Q: What does rev-vdW-DF2//r²SCAN+rVV10 give for the reaction H(surface) + 1/2 I2(g) → I(surface) + 1/2 H2(g) on Si(111), with one H on each top Si atom, after replacing 5.2 H per nm² by I (1.15 nm² cell) (remark: r2SCAN+rVV10 missed its lab check on metals)?
A: The integral reaction energy at this coverage, averaged from zero coverage is -0.85 eV.

Q: What does rev-vdW-DF2//r²SCAN+rVV10 give for the reaction 1/2 O2(g) → O(surface) on initially unpassivated aluminum (110) surface with oxygen adsorbed to an areal density of 2.2 atoms/nm² (0.90 nm² slab cell) (remark: r2SCAN+rVV10 missed its lab check)?
A: The integral reaction energy at this coverage, averaged from zero coverage is -4.18 eV and the mean ΔE$_{rxn}$ from 1.1 nm⁻² up to this coverage is -4.26 eV.

Task: estimate the r²SCAN+rVV10 result for the reaction OH(surface) + 1/2 Cl2(g) → Cl(surface) + 1/2 O2(g) + 1/2 H2(g) on OH-covered m-HfO$_{2}$($\bar{1}$11) with 2.3 nm⁻² on-top and 2.3 nm⁻² bridge-bonded OH, after one-for-one Cl-for-OH exchange of 1.5 OH nm⁻² (1.31 nm² slab cell) (remark: not checked against measurements).
Answer: integral reaction energy at this coverage, averaged from zero coverage 0.97 eV